First-principles data

Calculations on cubic perovskite rubidium trifluorocadmate with r²SCAN yield an energy above hull of 0.0 meV/atom, a cohesive energy of 3.60 eV/atom and a density of 4.92 g/cm³. Measurements on it find a density of 4.971 g/cm³ (perovskite (cubic), 298 K, X-ray). With r²SCAN+rVV10 and r²SCAN, we obtain for Ba3As2P (space group P-62m, hexagonal) an electron Frohlich coupling of 0.917, an electron polaron binding of 20 meV, an electron polaron mass of 0.35 m_e, a hole Frohlich coupling of 1.43, a hole polaron binding of 31 meV and a hole polaron mass of 1.2 m_e.